thallium hexafluoroarsenate [No. 166] | r2SCAN meta-GGA | density ρ: 5.25 g/cm3 | E_compound − E_competing phases: -172 meV per atom | cohesive energy (E_coh): 3.61 eV/atom
CuVO₂ (001) [No. 12], on: cation | r2SCAN+U | CO adsorption energy (ΔE_ads) at a cationic metal or metalloid center: -1.67 eV
Rb₂NaLiCa₄I₁₂ [No. 12] | r2SCAN+rVV10 | cell volume per atom: 42.1 Å³ per atom
TbNiIrAs₂ [No. 129] | r2SCAN meta-GGA | elastic shear modulus: 62 GPa | E: 164 GPa